First-principles data

With G₀W₀@r²SCAN (with r²SCAN's spin-orbit coupling added), we obtain for rhombohedral H2O3Sr4 in R-3m, rhombohedral a theoretical least direct gap by G0W0 with spin-orbit coupling of 5.11 eV and a theoretical excess of the least direct gap over the band gap by G0W0 with spin-orbit coupling of 0.94 eV.
With G₀W₀@r²SCAN (with r²SCAN's spin-orbit coupling added), we obtain for orthorhombic BiO3Sb in Pnma, orthorhombic a theoretical least direct gap by G0W0 with spin-orbit coupling of 3.65 eV and a theoretical excess of the least direct gap over the band gap by G0W0 with spin-orbit coupling of 0.00 eV.
Calculations on Ca3V2O8 in R-3m with G₀W₀@r²SCAN yield a theoretical least direct gap by G0W0 with spin-orbit coupling of 6.09 eV and a theoretical excess of the least direct gap over the band gap by G0W0 with spin-orbit coupling of 0.25 eV.
Calculations on tetragonal BLiO2 with G₀W₀@r²SCAN yield a theoretical least direct gap by G0W0 with spin-orbit coupling of 10.92 eV and a theoretical excess of the least direct gap over the band gap by G0W0 with spin-orbit coupling of 0.09 eV.
Calculations on monoclinic AsIrPSi in P21/c, monoclinic with G₀W₀@r²SCAN (with r²SCAN's spin-orbit coupling added) yield a theoretical least direct gap by G0W0 with spin-orbit coupling of 1.58 eV and a theoretical excess of the least direct gap over the band gap by G0W0 with spin-orbit coupling of 0.12 eV.
Calculations on orthorhombic SnTe in Pnma, orthorhombic with G₀W₀@r²SCAN (with r²SCAN's spin-orbit coupling added) yield a theoretical least direct gap by G0W0 with spin-orbit coupling of 0.90 eV and a theoretical excess of the least direct gap over the band gap by G0W0 with spin-orbit coupling of 0.38 eV.
With G₀W₀@r²SCAN (with r²SCAN's spin-orbit coupling added), we obtain for rhombohedral Ca2Cd2S5Sr in R3m, rhombohedral a theoretical least direct gap by G0W0 with spin-orbit coupling of 3.88 eV and a theoretical excess of the least direct gap over the band gap by G0W0 with spin-orbit coupling of 0.00 eV.
With G₀W₀@r²SCAN (with r²SCAN's spin-orbit coupling added), we obtain for monoclinic Li2O4Te in C2/c, monoclinic a theoretical least direct gap by G0W0 with spin-orbit coupling of 5.29 eV and a theoretical excess of the least direct gap over the band gap by G0W0 with spin-orbit coupling of 0.03 eV.
Calculations on Ba3V6O17(O2) in P1 with G₀W₀@r²SCAN (with r²SCAN's spin-orbit coupling added) yield a theoretical least direct gap by G0W0 with spin-orbit coupling of 3.94 eV and a theoretical excess of the least direct gap over the band gap by G0W0 with spin-orbit coupling of 0.00 eV.
Calculations on rhombohedral O9Sb8 in R3m, rhombohedral with G₀W₀@r²SCAN (with r²SCAN's spin-orbit coupling added) yield a theoretical least direct gap by G0W0 with spin-orbit coupling of 3.26 eV and a theoretical excess of the least direct gap over the band gap by G0W0 with spin-orbit coupling of 0.27 eV.
Calculations on orthorhombic Bi2MoO6 in Pca21, orthorhombic with G₀W₀@r²SCAN (with r²SCAN's spin-orbit coupling added) yield a theoretical least direct gap by G0W0 with spin-orbit coupling of 3.66 eV and a theoretical excess of the least direct gap over the band gap by G0W0 with spin-orbit coupling of 0.05 eV.
With G₀W₀@r²SCAN (with r²SCAN's spin-orbit coupling added), we obtain for tetragonal As6O2Sr11 in P-4m2, tetragonal a theoretical least direct gap by G0W0 with spin-orbit coupling of 1.96 eV and a theoretical excess of the least direct gap over the band gap by G0W0 with spin-orbit coupling of 0.00 eV.
With G₀W₀@r²SCAN (with r²SCAN's spin-orbit coupling added), we obtain for monoclinic Ag2GeHgS3Te in Cm, monoclinic a theoretical least direct gap by G0W0 with spin-orbit coupling of 0.89 eV and a theoretical excess of the least direct gap over the band gap by G0W0 with spin-orbit coupling of 0.06 eV.
Calculations on AsO2 in Pna21 with G₀W₀@r²SCAN (with r²SCAN's spin-orbit coupling added) yield a theoretical least direct gap by G0W0 with spin-orbit coupling of 4.19 eV and a theoretical excess of the least direct gap over the band gap by G0W0 with spin-orbit coupling of 0.06 eV.